First-principles data

Task: estimate the PBEsol on r2SCAN+rVV10 geometries result for an unsupported 6-cation-layer (001) slab cleaved from ferroelectric o-ZrO2 (Pca21) (polar axis c, 1×2 cell, with 3 × (OH⁻ added on the positive face and H⁺ added on the negative face) per 53 Å² cell) (remark: not checked against measurements; includes the effect of the field from its faces' net charge).
Answer: surface excess energy per unit area relative to the parent crystal and gaseous H2O at 0 K, averaged over both sides 0.722 J/m² and formation energy relative to monoclinic P21/c bulk and gas-phase H2O at 0 K 252.8 meV per cation